Computed values

InGaZnO₄ in the amorphous state, O atom (bonded to 2 In and 1 Ga; 3.10 Å from the defect) at an O vacancy holding two H (charge +2; as one H on metal and a hydroxyl; the missing O was bonded to 3 In and 1 Zn; nearest metals In at 1.8 Å, Zn at 2.0 Å, In at 2.4 Å, In at 2.6 Å and Ga at 3.5 Å)
functional: DFT (r2SCAN)
remark: not checked against measurements; a learned potential made the glass; includes a lasting rearrangement of the glass; without the cell's charged background, about 0.2 eV higher per unit of positive charge; with the core hole its sign may differ
O 1s binding energy shift in the initial-state approximation, relative to the O mean in the pristine film: -0.29 eV
ΔEB(O 1s, initial state) with respect to the same site in the defect-free cell: 0.10 eV